CrNi2 [I4/mmm], (001) surface, 21.3 Å film
functional: HSE06
theoretical band gap E$_{g}$: 0.00 eV

tetragonal Co$_{2}$Fe$_{3}$Ni$_{2}$Pt$_{7}$ [#123], aluminum replacing platinum (next to 8 Co and 4 Pt), doped with 14.3% aluminum
functional: LDA
density of states N(E) averaged over approximately E$_{F}$ ± 0.4 eV: 1.192 states/eV per atom
spin polarisation near the Fermi level: -26.79 %
net spin magnetic moment per cell: 13.36 μB
maximum atom-resolved spin moment: 2.748 μB

monoclinic Cr$_{2}$V$_{3}$W$_{6}$ [#12], (110) surface, 4.2 Å thick
functional: HSE06
work function Φ: 4.62 eV

NiRhInCo5 [Pm, no. 6]
functional: HSE12s
magnetization M: 1.49 Bohr magnetons per atom

La3Pt2NiSn3 [P-62m]
functional: HSE06
density of states N(E) averaged over approximately E$_{F}$ ± 0.2 eV: 0.276 states/eV per atom

Ag$_{2}$InY, (110)-oriented film, thickness ≈ 10 Å
functional: r2SCAN
theoretical band gap E$_{g}$: 0.00 eV

triclinic ordered Cd$_{0.2}$Mg$_{0.2}$Zn$_{0.6}$O [#1]
functional: r2SCAN
formation enthalpy: -1.80 eV atom⁻¹

Sn4Ge2PbSi [Cm]
functional: LDA
remark: doubtful: it includes the strain energy of another functional's geometry
alloy formation enthalpy from the R-3m parent compounds Sn$_{2}$GeSi and Sn$_{2}$GePb: -0.186 meV/atom

triclinic C$_{3}$Nb$_{2}$Ti$_{2}$ [#2], neutral antisite titanium on the niobium sublattice, pure-element reservoirs, 28-atom supercell
functional: PBEsol
formation enthalpy: -0.34 eV

tetragonal Co$_{4}$RuZr$_{5}$ [#123], (110) surface, 4.5 Å thick
functional: PBEsol+DMFT
largest local d moment surviving at long times in the paramagnet: 0.168 μB
largest instantaneous d-electron local moment: 1.502 μB
m*/m$_{band}$: 1.186

Y3SbO7 [Cmcm], Sc substituting for Y (8-fold site), 1 in 12
functional: HSE06
theoretical widest DOS gap near the Fermi level E$_{F}$: 4.954 eV
theoretical energy gap between occupied and unoccupied states: 4.954 eV

orthorhombic AgCrS$_{4}$Ti [#24], tellurium replacing sulfur (next to 1 Ag, 2 Cr and 1 Ti), 1 in every 16 substituted
functional: HISS
theoretical widest DOS gap near the Fermi level E$_{F}$: 0.691 eV
theoretical energy gap between occupied and unoccupied states: 0.691 eV
net spin magnetic moment per cell: 12 μB
maximum atom-resolved spin moment: 2.990 μB

orthorhombic Ge$_{2}$Si$_{2}$Ti$_{5}$W [#65]
functional: r2SCAN+SOC
formation enthalpy: -0.37 eV atom⁻¹

cubic InTi$_{3}$ [#223], neutral antisite titanium on the indium sublattice, 32-site supercell, μ_In at the In-rich limit
functional: PBEsol
formation enthalpy: 1.12 eV

monoclinic BaMoO$_{4}$ [#11], (001) surface, 7.5 Å thick
functional: PBEsol
conduction band minimum below the vacuum level: 1.67 eV

Sc3As2Te [I4/mmm], neutral Sc interstitial, 30-atom cell
functional: PBEsol
density of states N(E) averaged over approximately E$_{F}$ ± 0.4 eV: 0.523 states/eV per atom

cubic F$_{6}$Fr$_{3}$Ir [#225], (110) surface, 6.8 Å thick
functional: PET-MAD-S 1.6 (machine-learned potential)
remark: doubtful: the cells may differ in a second way, such as a distortion that only some of them made, so their differences needn't come from the stated change
surface energy γ: 0.19 J/m²

monoclinic HfS$_{7}$SeSn$_{3}$ [#8], neutral antisite selenium on the tin sublattice (next to 5 S and 1 Se), pure-element reservoirs, 24-atom supercell
functional: HSE06+D3(BJ)
remark: doubtful: it includes the strain energy of another functional's geometry
formation enthalpy: 2.74 eV

orthorhombic ordered Ba$_{0.5}$Ca$_{0.5}$O [#62], scandium replacing barium, 1 in every 8 substituted
functional: PET-OMat-S+D3(BJ) (machine-learned potential)
substitutional energy: -0.09 eV

rhombohedral Mg$_{5}$Y [#155]
functional: PET-MAD-S 1.6 (machine-learned potential)
formation enthalpy: 0.03 eV atom⁻¹

monoclinic ordered Si$_{0.5}$Ge$_{0.3125}$Sn$_{0.1875}$ [#8]
functional: LDA
density of states N(E) averaged over approximately E$_{F}$ ± 0.4 eV: 0.104 states/eV per atom

rhombohedral F$_{6}$PdSr [#166], (11-20) surface, 3.6 Å thick
functional: HSE06
theoretical band gap E$_{g}$: 4.46 eV

Al8Pd2Ce [C2/m, no. 12]
functional: PBEsol
lattice parameter a: 11.43 Å
b lattice parameter: 4.403 Å
lattice parameter c: 9.029 Å
mass density: 4.949 g cm⁻³
nearest-neighbor distance averaged over all atoms: 2.564 Å
β (conventional cell): 122.9 °

tetragonal AgPt$_{5}$ [#123], neutral platinum vacancy (site 1 of 3), supercell size: 24 atoms
functional: PBEsol
density of states N(E) averaged over approximately E$_{F}$ ± 0.4 eV: 1.087 states/eV per atom

trigonal Co$_{5}$Pd [#164], (10-10) surface, 6.6 Å thick
functional: PBEsol
work function Φ: 4.77 eV

hexagonal LaSn$_{6}$V$_{6}$ [#191], antimony replacing tin (site 1 of 3), 1 in every 18 substituted
functional: r2SCAN+rVV10+SOC
density of states N(E) averaged over approximately E$_{F}$ ± 0.4 eV: 0.587 states/eV per atom

tetragonal RuTi$_{2}$W [#123], neutral antisite ruthenium on the tungsten sublattice, supercell size: 32 atoms
functional: HSE06
density of states N(E) averaged over approximately E$_{F}$ ± 0.4 eV: 0.587 states/eV per atom

rutile IrO$_{2}$, (100) surface, 6.7 Å thick
functional: LDA
work function Φ: 6.55 eV

monoclinic Cs$_{2}$S$_{4}$SrZn$_{2}$ [#12], (010) surface, 8.1 Å thick
functional: PBEsol
surface energy γ: 0.51 J/m²

tetragonal CaGe$_{2}$NiRu [#119], (100) surface, 4.0 Å thick
functional: vdW-DF-C09
density of states N(E) averaged over approximately E$_{F}$ ± 0.2 eV: 0.645 states/eV per atom

μ-phase Ni$_{7}$Ta$_{6}$, (10-11) surface, 4.1 Å thick
functional: PBEsol
work function Φ: 4.31 eV

NSZr$_{4}$, (110)-oriented film, ~8 Å thick ({100} of the parent tetragonal lattice), outermost S replaced by O
functional: HSE06
theoretical band gap E$_{g}$: 0.00 eV